Pd deposited on Pd(100) at 350 K at a rate of 0.003 ML/s; PBE hop and exchange barriers with kinetic Monte Carlo; atoms exchanged into the seed 0.0 %
Au deposited at 300 K and 0.01 ML/s on Pd(100) under +2% strain; PBE hop and exchange barriers with kinetic Monte Carlo; atoms exchanged into the seed 0.0 %